L10 NiFe (P4/mmm), (110) surface, 8.9 Å film | DFT-PBE | net moment: 1.70 μB/atom
K2AgAs (Cmcm) | DFT-PBEsol | energy of formation: -0.37 eV/atom
AuCu3-type LaTl3, (111) surface plane, 8.3 Å film | DFT-PBEsol | mean distance to the nearest neighbour: 3.293 Å | distance between the film's outermost nuclei: 5.649 Å | shortest distance between two atoms: 3.248 Å
InGa2P3 (P3m1), neutral V_P (next to 4 Ga), 24-atom cell | DFT-PBEsol (remark: doubtful: the moment doesn't fit the electron count, so bands are partly filled on this k-mesh) | net spin moment of the cell: 0.554 μB | largest spin moment on one atom: 0.052 μB
GaAl4P5 (Cm), neutral Al vacancy (site 3 of 4), 30-atom cell | PBE0 (remark: doubtful: the moment doesn't fit the electron count, so bands are partly filled on this k-mesh) | calculated widest gap near the Fermi level: 1.238 eV | calculated gap between filled and empty levels: 0.000 eV | net spin moment of the cell: 1.5 μB | largest spin moment on one atom: 0.304 μB
Ge2SbScSe5 (P3m1), two-dimensional structure, 1 layer | rev-vdW-DF2 | calculated band gap: 0.77 eV
Al5InAs6 (Cm), (010) surface plane, 12.2 Å film | DFT-HSE06 | calculated smallest direct gap: 2.201 eV
BP (I-4m2), neutral P vacancy, under +1.6% of biaxial strain in the (001) plane, 32-atom cell, P-rich | DFT (LDA) (remark: doubtful: it includes the strain energy of another functional's geometry) | defect formation energy: 6.09 eV
RbKNiF6 (F-43m) | DFT (LDA) (remark: doubtful) | hole mass (harmonic mean over directions): 7.997 m_e
marcasite-type RuSb2, Ir_Ru, under -2.4% of biaxial strain in the (001) plane, 1 in 8 | DFT-r2SCAN | calculated gap between filled and empty levels: 0.000 eV
NaCl-type YP | SevenNet-0 (machine-learned potential) | shear modulus (Hill average): 45.14 GPa | Young's modulus (Hill average): 115.7 GPa | elastic constant C11: 179.0 GPa | elastic constant C12: 42.95 GPa | elastic constant C44: 34.11 GPa
CsCl-type TiRu, (110) surface plane, 6.5 Å film | DFT-PBEsol (remark: doubtful: it includes the strain energy of another functional's geometry) | surface energy: 2.87 J/m2